compound  system  functional  remark  0 K thermochemical threshold energy [eV]
Cl⁺ fragment ion production via e⁻ + CoCl2(AsH3) → CoCl(AsH3) + Cl⁺ + 2e⁻ in the gas phase  -  B2GP-PLYP-D3(BJ)//ωB97X-D3(BJ)  not checked against measurements  16.04
gas-phase dissociative ionization e⁻ + tBuSH → CH3C(CH2)(CH3)SH + H⁺ + 2 e⁻  parent molecule: tert-butanethiol  PBE0-D3(BJ)//ωB97X-D3(BJ)  not checked against measurements  17.74
the gas-phase ion-pair formation e⁻ + Mo(CO)(CNMe) → Mo(CNMe)⁻ + CO⁺ + e⁻  CNMe: methyl isocyanide  r2SCAN-D4//ωB97X-D3(BJ)  not checked against measurements; a ground state's spin is unsure  14.92
H⁺ fragment ion production via e⁻ + SiHClI → SiClI + H⁺ + 2e⁻ in the gas phase  -  B2GP-PLYP-D3(BJ)//ωB97X-D3(BJ)  not checked against measurements  15.62